Calculated properties

With r2SCAN, we obtain for the Ni5ZnGa2 (221) surface [Cmmm] (nonmagnetic calculation) a surface energy σ of 1.75 J/m2. With r2SCAN, we obtain for the Ir2Si (112) surface [Pnma] a surface energy σ of 2.23 J/m2. With r2SCAN+rVV10, we obtain for the Cu2HgSnTe3S (100) surface [Cm] a surface energy σ of 0.45 J/m2. Calculations on the (321) surface of A15 Mo3Si [Pm-3n] with r2SCAN yield a surface energy σ of 2.94 J/m2. Calculations on the Ba2PtSb2 (001) surface [C2/m] with r2SCAN+rVV10 yield a surface energy σ of 0.52 J/m2. Calculations on the (116) surface of InSn2As [I-42d] with r2SCAN+rVV10 yield a surface energy σ of 0.60 J/m2. With r2SCAN+rVV10, we obtain for the Na6MnTe4 (21-31) surface [P63mc] a surface energy σ of 0.41 J/m2. With r2SCAN, we obtain for the Sc3Rh2In3 (21-30) surface [P-62m] a surface energy σ of 1.33 J/m2. Calculations on the monoclinic Ag2Mo2O7 (10-2) surface with r2SCAN yield a surface energy σ of 0.36 J/m2. Calculations on the Co3Sn7 (100) surface [Im-3m] (nonmagnetic calculation) with r2SCAN yield a surface energy σ of 0.54 J/m2. Calculations on the marcasite-type RuSb2 (101) surface with r2SCAN yield a surface energy σ of 1.14 J/m2. With r2SCAN, we obtain for the InOsO4 (21-1) surface [P21/c] a surface energy σ of 1.41 J/m2. With r2SCAN+rVV10, we obtain for the chalcopyrite AgAlS2 (101) surface a surface energy σ of 0.68 J/m2. With r2SCAN+rVV10, we obtain for the (31-2) surface of CaAgZn [C2/m] a surface energy σ of 0.93 J/m2. Calculations on the V6Fe7 (01-12) surface [R-3m] with r2SCAN yield a surface energy σ of 2.56 J/m2. Calculations on the (11-20) surface of MgNi2Sb [P63/mmc] (no spin) with r2SCAN yield a surface energy σ of 1.26 J/m2. Calculations on the Sr2CuTeO6 (101) surface [I4/m] with r2SCAN+U (remark: may be polar) yield a surface energy σ of 1.35 J/m2. With r2SCAN, we obtain for the MgCdZn2Te4 (110) surface [I-42m] a surface energy σ of 0.31 J/m2. With r2SCAN, we obtain for the MgGa2SnN4 (102) surface [I-4] a surface energy σ of 1.90 J/m2. With r2SCAN, we obtain for the Ca3BN3 (110) surface [P4/mmm] a surface energy σ of 0.69 J/m2. With r2SCAN, we obtain for the (110) surface of Mg16Ti7SiO32 [C2] (remark: may be polar) a surface energy σ of 1.75 J/m2. With r2SCAN, we obtain for the Ag2GaAlSe4 (110) surface [I-4] a surface energy σ of 0.60 J/m2. Calculations on the (30-31) surface of Hf3Cu4Si2 [P-62m] with r2SCAN yield a surface energy σ of 2.25 J/m2. Calculations on the FeNiCuGe2 (001) surface [Pmma] with r2SCAN yield a surface energy σ of 1.54 J/m2.